DFT results

| compound | system | method | remark | result |
|---|---|---|---|---|
| polar orthorhombic (space group No. 29) ZrO2 with Si on 6.25% of cation sites, the dopants arranged to fill adjacent cation planes normal to c in turn | no applied stress, Zr30Si2O64 supercell, polarization reversed uniformly by way of the tetragonal phase | HSE06 on r2SCAN+rVV10 geometries | not checked against measurements; the path passes a structure below both polar states | energy barrier for polarization reversal 3.0 meV per formula unit |
| polar orthorhombic (Pca21) ZrO2 with Ta on 12.5% of the cation sites and compensating vacancies on 3.12% of the cation sites | stress-free, one quasi-random Zr27Ta4O64 cell, uniform polarization reversal with oxygen crossing the cation planes, through Pbcm | LDA | not checked against measurements | energy barrier for polarization reversal 125.7 meV per formula unit; reaction energy of polarization switching, E_final − E_initial, without dopant rearrangement 2.1 meV per formula unit; c-axis spontaneous polarization, half the polarization change on switching 65.5 μC/cm2 |
| polar o-HfO2 co-doped on the cation sublattice with Sc (6.25%) and Nb (6.25%) | zero external stress, one special quasi-random Hf28Sc2Nb2O64 cell, domain-wall-free switching with interchange of the spacer and polar layers | r2SCAN+rVV10 | not checked against measurements; another path to the same state is lower | energy barrier for polarization reversal 83.8 meV per formula unit |
| Mg-substituted wurtzite ZnO (33.3% cation-site substitution) | σ = 0, Zn32Mg16O48 SQS (one configuration), homogeneous P reversal, wurtzite → h-BN-like → inverted wurtzite | r²SCAN | not checked against measurements | energy barrier for polarization reversal 59.8 meV per formula unit; reaction energy of polarization switching, E_final − E_initial, without dopant rearrangement -0.1 meV per formula unit |
| wurtzite-structure Al0.75Sc0.25N with 12.5% cation-site occupancy by zirconium and 4.17% charge-compensating metal-site vacancies | σ = 0, Al28Sc12Zr6N48 SQS (one configuration), homogeneous P reversal, wurtzite → h-BN-like → inverted wurtzite | LDA | not checked against measurements | energy barrier for polarization reversal 47.9 meV per formula unit; reaction energy of polarization switching, E_final − E_initial, without dopant rearrangement 33.7 meV per formula unit; c-axis spontaneous polarization, half the polarization change on switching 84.8 μC/cm2 |
| wz-AlN:Mg,Hf with 4.17% Mg and 4.17% Hf as percentages of all cation sites | σ = 0, Al44Mg2Hf2N48 SQS (one configuration), homogeneous P reversal, wurtzite → h-BN-like → inverted wurtzite | LDA | not checked against measurements | energy barrier for polarization reversal 156.6 meV per formula unit; reaction energy of polarization switching, E_final − E_initial, without dopant rearrangement 2.5 meV per formula unit; c-axis spontaneous polarization, half the polarization change on switching 131.3 μC/cm2 |
| ZrO2:Y (Pca2₁, 6.25% cation-site substitution, 1.56% of O sites vacant for charge balance) | (111) film with εxx = εyy = 0% in the film plane, one Zr30Y2O63 SQS supercell, homogeneous reversal, former spacer layers carrying the polarization afterwards and former polar layers acting as spacers | LDA | not checked against measurements | energy barrier for polarization reversal 29.5 meV per formula unit; reaction energy of polarization switching, E_final − E_initial, without dopant rearrangement 17.3 meV per formula unit; c-axis spontaneous polarization, half the polarization change on switching 49.9 μC/cm2 |
| polar orthorhombic (Pca21) ZrO2 with La on 6.25% of the cation sites, compensating vacancies on 1.56% of the O sites and uncompensated vacancies on 1.56% of the O sites | stress-free, one quasi-random Zr30La2O62 cell, uniform polarization reversal through the tetragonal structure | r2SCAN+rVV10 | not checked against measurements; an electronic state is unsure | energy barrier for polarization reversal 50.1 meV per formula unit; reaction energy of polarization switching, E_final − E_initial, without dopant rearrangement 47.0 meV per formula unit; c-axis spontaneous polarization, half the polarization change on switching 41.1 μC/cm2 |